formula & symmetry & functional & result \\
\hline
CuCr4GeS8 & F-43m, no. 216 & DFT-r2SCAN & C11 130 GPa; C12 62.3 GPa; C44 37.6 GPa \\
PtHg2 & P4/mmm & DFT-r2SCAN & DOS at the Fermi level 0.30 per eV per atom \\
Y12Pt6In & Im-3, no. 204 & DFT-r2SCAN & cell volume per atom 26.2 Å³/atom \\
La2ZnIrO6 & R-3, no. 148 & DFT-r2SCAN & number of electrons in occupied 5d states per Ir atom 6.7; occupied Ir 5d band centre relative to the VBM -3.51 eV; number of electrons in occupied 2p states per O atom 4.9; occupied O 2p band centre relative to the VBM -3.91 eV \\